Formula & Space group & Case & Functional & Remark & Result \\
\hline
cubic aluminum monophosphide & - & interstitial Mg, [defect] = 1×10²⁰ cm⁻³, q = +2, ignoring scattering from mobile carriers & r²SCAN + T-matrix and Boltzmann transport & this method missed its lab check on dopants that give free carriers; the defect's scattering is probably a little low & phonon thermal conductivity k$_{ph}$ at 300 K for a Casimir length of 20 nm 10.5 W/(m K); phonon thermal conductivity k$_{ph}$ at 300 K for a Casimir length of 100 nm 21.8 W/(m K); phonon thermal conductivity k$_{ph}$ at 300 K for a Casimir length of 1000 nm 41.5 W/(m K) \\
CH$_3$OH(ads) → CH$_2$OH(ads) + H(ads) on Me-amd-precovered (2.5 nm⁻²) Ir(111) & - & 1.61 nm² cell, Me-amd: N,N'-dimethylacetamidinate & optB88-vdW//rev-vdW-DF2 & the same calculation in rev-vdW-DF2 missed its lab check on clean surfaces' barriers; it binds differently on the clean surface; the clean surface's cell may differ in width & change in transition-state energy from the clean surface, with both energies relative to the gas 0.06 eV \\
amorphous InGaZnO$_4$ with a low mass density of 5.24 g cm⁻³ & - & In atom (bonded to 5 O; 3.89 Å from the defect) at an O vacancy (charge 0; the missing O was bonded to 2 Ga and 1 Zn; nearest metals Ga at 1.3 Å, Ga at 1.5 Å, Zn at 3.1 Å, Ga at 3.9 Å and In at 3.9 Å) & HSE06 on r²SCAN geometries & such values missed their lab check, which had only other elements; a learned potential made the glass & ¹¹⁵In quadrupole coupling C_Q (eQV_zz/h) 136 MHz \\
β-Si$_3$N$_4$(0001) functionalized with NH$_2$ at 6.0/nm² and NH at 6.0/nm² & - & band of the antisymmetric Ru-C stretch of C bonded to O and Ru (mixed with the skeletal bend at C bonded to three C and Ru; one mode per cell) at the reacting site after the step Ru(dmbd)(CO)3 → Ru(dmbd)(CO)2* + CO (dmbd = 2,3-dimethylbutadiene), computational cell 1.5 nm² in area & DFT-PBEsol & such values missed their lab check in r2SCAN+rVV10; the product may have lower forms; less sure, as it couples to atoms that were held & ν̃_harm 478 cm-1 \\
reaction MoCp(CO)2(NO)* → Mo(CO)2(NO)* + (Cp)* on Mo(110) precovered with 6.8 O per nm² & - & slab area 1.75 × 10⁻¹⁴ cm² per cell & optB88-vdW//rev-vdW-DF2 & the same calculation in rev-vdW-DF2 missed its lab check on clean surfaces' barriers; DFT didn't follow the whole path; the saddle is mainly another motion than the bond's breaking; the clean surface's value is doubtful & change in transition-state energy from the clean surface, with both energies relative to the gas 1.54 eV \\
gaseous TiCl3(hfac) & - & name: trichloro(hexafluoroacetylacetonato)titanium & binary-encounter-Bethe (BEB) theory on Hartree-Fock orbitals with an ωB97M-V threshold & not checked against measurements & total cross section for ionization by electron impact at 12 eV 0.139 Å²; total cross section for ionization by electron impact at 15 eV 1.46 Å²; total cross section for ionization by electron impact at 20 eV 5.37 Å²; total cross section for ionization by electron impact at 30 eV 13.1 Å²; total cross section for ionization by electron impact at 50 eV 21.4 Å²; total cross section for ionization by electron impact at 70 eV 24.4 Å² \\
zinc-blende gallium monoarsenide & - & substitutional N on the As site complexed with substitutional S on the As site, charge 0, spin 1/2, about Cs symmetry, nucleus: Ga with 1 N at 2.05 Å and 3 As at 2.48 to 2.51 Å, 3.38 Å from the atom with the most spin & PBEsol on HSE06 geometries & this charge is never the stable one; probably depends on the cell's size & spin-up minus spin-down electron count in the atom's Voronoi cell 0.035 electrons \\
MgCl2(10-14) & - & reaction Mg* + 2 Cl* + 2 Htfac(g) → Mg vacancy + Mg(tfac)2(g) + 2 HCl(g) (tfac = trifluoroacetylacetonate) at a top Mg atom (originally bonded to 5 Cl), 1.56 nm² cell & rev-vdW-DF2//r²SCAN+rVV10 & r2SCAN+rVV10 missed its lab check on which materials etch & ΔE$_{overall}$ per atom removed 1.90 eV \\
first transition state in the aqueous cleavage of the Zn-O bond of Zn(OH)(H2O)2-OZn(OH)(H2O)2 (a cluster model of an oxide of In, Ga, Zn or Sn, such as IGZO or ITO) by HO2⁻ (keeping its O-O bond) & - & 3 further explicit waters, etchant at 1 mol/L, a path on which the metal first binds the new group; at this point: Zn-O forms and H transfer & B3LYP-D4/C-PCM & - & angle between the incoming and leaving groups at the reaction center 91 deg \\
wurtzite aluminium nitride & - & substitutional S on the N site complexed with substitutional Ti on the Al site, defect charge 0, total spin 1, approximate point group C3v & PBEsol on HSE06 geometries & - & combined contribution of all aluminum atoms to the net spin magnetisation 0.32 electrons; combined contribution of all nitrogen atoms to the net spin magnetisation 0.27 electrons; combined contribution of all sulfur atoms to the net spin magnetisation 0.09 electrons; combined contribution of all titanium atoms to the net spin magnetisation 1.32 electrons \\
reaction of GeH$_2$(OH)$_2$ with H$_2$O to form GeH(OH)$_3$ and H$_2$ in the gas phase & - & - & ωB97X-D3(BJ) & - & reaction entropy ΔS$_r$ (298 K, 1 bar) -16.8 J/(mol K); change in zero-point energy on reaction -14.9 kJ/mol \\
a bilayer of SnSSe (S-Sn-Se from the bottom) in AbC AcB stacking & - & sites lettered from the bottom, anions in capitals & optB86b-vdW & not checked against measurements & change in electrostatic potential from the bottom vacuum to the top vacuum 578.9 mV; interlayer shear mode frequency in the rigid-layer approximation 17.5 cm-1; layer-breathing mode (LBM) frequency for rigid layers 29.3 cm-1 \\
hydroxyl-covered (0001) face of alpha-Al$_2$O$_3$ with 15.3 bridged OH groups/nm² & - & band of the bend of OH bonded to two Al (the 2nd highest in wavenumber of 7 such; 2 modes per cell) at the reacting site before the step O-H* + (O)2MoF4* → (O)3MoF3* + HF (earlier: MoF6 binds at O-H and loses F as HF, then the grafted group loses F as HF to another O-H), computational cell 1.4 nm² in area & rev-vdW-DF2 & such values missed their lab check in r2SCAN+rVV10 & harmonic vibrational frequency (intensity-weighted average) 946 cm-1 \\
Co substituting for Mo at the coincidence interface of tetragonal MoSi2(110) with β-Si3N4(0001) & - & substituting on the most compressed Mo site, one solute atom per 0.53 nm², matched at 3:1 surface cells, rotated by 29.9°, Si3N4 strained by 3.1% and 2.8% & DFT (r2SCAN) & not checked against measurements; an idealized interface, with no sites tried inside the Si3N4 & solute binding energy relative to a substitutional site in bulk MoSi$_2$, negative if bound -2.95 eV \\
amorphous phase of In-Ga-Zn-O with 1:3:6 cation stoichiometry & - & O atom (bonded to 1 Ga and 2 Zn; 2.73 Å from the defect) at interstitial H (charge -1; as H on metal; nearest metals Zn at 1.7 Å, Ga at 1.9 Å, Zn at 2.1 Å, Ga at 2.4 Å and Zn at 2.9 Å) & DFT (r2SCAN) & such values missed their lab check; a learned potential made the glass; usually not the lowest form at this charge & ¹⁷O quadrupolar coupling constant C_Q 4.71 MHz; quadrupolar asymmetry parameter η$_Q$ 0.27 \\
a Si dangling bond (backed by two Si and one O) with added S near the interface of HfO2 on Si(001) & - & 0.5 Å into the Si from interface 1, the upper (001) face of Si against HfO2 & DFT (r2SCAN) & one site in one model; the site was built around H, so may be tight; a lower structure may be missing; the passivant also bonds to other atoms; the defect moves or rebonds away from this site; not checked against measurements & energy gain on capture of a free S atom (positive if bound) without change of the charge state +1 4.21 eV; S detachment energy to a free atom (electron chemical potential at the Si valence band top, positive if bound) 4.20 eV \\
wurtzite GaN with Zn on 25% of the cation sites and Sn on 25% of the cation sites & - & stress-free, one quasi-random Ga24Zn12Sn12N48 cell, lowest unconstrained path found for polarization reversal in 48 formula units & DFT (r2SCAN) & not checked against measurements & switching barrier E$_b$ 98.7 meV per formula unit \\
Mo substituting for Sc at the Σ11 (113)[1-10] symmetric tilt grain boundary in L12 Al3Sc & - & 0.9 solute atoms per nm² & DFT (r2SCAN) & not checked against measurements & most-stable-site segregation energy, bulk Al$_3$Sc same-site reference, negative when bound -0.83 eV \\
anatase TiO2 & I41/amd & Al on Ti's site next to F on O's site, charge +1, spin 1/2, about C1 symmetry, nucleus: F with 1 Al at 1.90 Å and 2 Ti at 2.12 to 2.29 Å, part of the defect, 2.6 Å from the atom with the most spin & hybrid DFT (HSE06) & a lower, rearranged state exists & spin-up minus spin-down electron count in the atom's Voronoi cell 0.011 electrons; p-orbital spin population in the atom's PAW sphere 0.009 electrons \\
O on N's site beside O on N's site in free-standing monolayer h-BN & - & - & r²SCAN+rVV10 & - & q at E$_F$ = E$_{VBM}$ + E$_g$/2 0.00 e \\
(Li, Hf) co-doped layered hexagonal GaN with 8.33% Li and 16.7% Hf on the cation sites, layers held flat & - & cell and ions relaxed to zero stress, single Ga$_{36}$Hf$_8$Li$_4$N$_{48}$ SQS cell & DFT (LDA) & not checked against measurements & unit-cell parameter a 3.373 Å; c lattice parameter 4.556 Å \\
hydroxylated ($\bar{1}$11) face of monoclinic-phase HfO$_2$ bearing 2.3 terminal and 2.3 bridging OH groups per square nanometer & - & C atom (in C3H7AlO; bonded to 3 H and C; one of 2 alike) of the adsorbed product of the step O-H* + O-AlMe(OiPr)* → (O)2Al(OiPr)* + CH4 (earlier: AlMe2(OiPr) monomer binds at O-H and loses Me as CH4), surface concentration Γ = 0.76 nm⁻² & PBEsol ΔSCF on r²SCAN+rVV10 geometries & not checked against measurements; the product may have lower forms & C 1s BE shift from gas-phase Al(CH3)2(OiPr) (reference atom: C bonded to 3 H and C) -0.57 eV \\
SiH$_2$I$_2$ adsorbed on Ge(100)-(2×1) with one OH and one H per dimer, all OH on the same side of the row & - & coverage 0.78 per nm², reacted: split into SiO2H3I (with H2O2 from the surface, unbound), H (on Ge) and I (on Ge), 1 Si-H and 1 I-Si bonds opened & RPBE-D3//r²SCAN+rVV10 & not checked against measurements; other products may be lower & reaction energy for chemisorption from the gas, with reaction at the surface (negative = exothermic) -2.46 eV \\
bixbyite In2O3 & Ia-3 & Zn on In's site next to Zr on In's site, in its lowest form at each charge & hybrid DFT (HSE06) & not checked against measurements & Ω$_{rel}$ at q = 0 -4.6 Å^3; (dE_f/dε_∥)_min over orientations, (001) biaxial strain, tension positive, q = 0 42 meV/%; biaxial strain coefficient of the defect formation energy ((001) plane, tensile positive), highest value over all orientations, charge state 0 61 meV/%; minimum ∂E$_{form}$/∂ε over orientations, uniaxial tension along [110] with lateral relaxation, charge state 0 13 meV/%; maximum ∂E$_{form}$/∂ε over orientations, uniaxial tension along [110] with lateral relaxation, charge state 0 29 meV/% \\
B atom occupying an W site in amorphous W$_4$N & - & mean of the per-site values & RPBE on r²SCAN geometries & not checked against measurements; a learned potential made the glass; some hops don't start from their lowest state; sites were chosen for an easy hop of the host's atom & vacancy binding energy, E$_b$, with a neighbouring W vacancy (positive if attractive) -0.32 eV; ΔE‡ for the hop into a neighboring W vacancy 0.66 eV; difference in vacancy-mediated diffusion activation energy from W self-diffusion, taken as barrier difference less vacancy binding energy -0.03 eV \\
4H-carborundum & - & substitutional Y on the Si site, 1×10²⁰ neutral defects per cm³ on Si k sites of the 4H polytype, 1 unpaired electron each, orientationally averaged & r²SCAN + T-matrix and Boltzmann transport & this method missed its lab check; leaves out scattering by the defect's spin or reorientation; rough, as its electronic state depends on the k-points & loss of lattice thermal conductivity (LTC) at 300 K 68 %; additional thermal resistivity at 300 K 5.0 m K/kW \\
Os$_2$Al$_3$ & I4/mmm, tetragonal & isolated [110] nanowire with a diameter of 1.18 nm, made, 35 atoms/cell, cell formula Al$_{21}$Os$_{14}$ & RPBE on rescaled r²SCAN geometries & this method missed its lab check on elements' work functions; partly reconstructed from the ideal cut & work function 4.18 eV \\
AlHCl2* → AlCl2* + H*, Al/Cu-terminated η2-CuAl(001), axes b < c < a & - & - & optB88-vdW//rev-vdW-DF2 & this method puts whole depositions too far uphill & Δ$_r$E for separately adsorbed species 0.26 eV \\
dissociation of adsorbed CH$_3$CH(CH$_3$)NH$_2$ into adsorbed CH$_3$CH(CH$_3$)NH and H on Ni/Si-terminated NiSi(010) (b < a < c setting) & - & - & rev-vdW-DF2 & - & TS N···H distance (bond cleavage) 1.49 Å; TS imaginary mode frequency with a frozen slab (absolute value) 1207 cm-1; net QTAIM charge on the adsorbate in the transition state -0.63 e; zero-point energy correction to the forward activation energy -0.20 eV \\
GaN(0001) with every outermost Ga singly capped (NH$_2$:NH$_3$ = 3:1), after adsorptive uptake of 7.6 HCl nm⁻² & - & removal of one surface atom as GaCl3(g), periodic surface cell, 1.05 nm² in area & HSE06//r²SCAN+rVV10 & not checked against measurements; a rebuilt layer, which a real surface needn't reach; an upper bound; the polar slab has an unscreened field & ΔE$_{removal}$ at the most favorable site found, with any ligands drawn from the surface 2.61 eV \\
reaction of RuH$_2$Cl$_2$ with H$_2$ to form RuH$_3$Cl and HCl in the gas phase & - & - & PW6B95-D3(BJ)//ωB97X-D3(BJ) & the same calculation in ωB97M-V missed its lab check on transition metals' reaction enthalpies; a species has a lower, rearranged form; a species is a high-lying singlet, not what would really form & 298 K reaction enthalpy 111.2 kJ/mol \\
the gas-phase protolysis Sn(NH2)2Cl2 + NH3 → Sn(NH2)3Cl + HCl & - & - & collision-limit rate theory on PBE0-D3(BJ)//ωB97X-D3(BJ) & the same calculation in ωB97M-V missed its lab check on rates; no saddle was found, and the real rate may be far lower & upper bound on log10 k$_{HPL}$ at 100 °C (k in cm³/molecule/s) -21.3; upper bound on log10 k$_{HPL}$ at 200 °C (k in cm³/molecule/s) -18.8; upper bound on log10 k$_{HPL}$ at 300 °C (k in cm³/molecule/s) -17.1; upper bound on log10 k$_{HPL}$ at 400 °C (k in cm³/molecule/s) -15.9 \\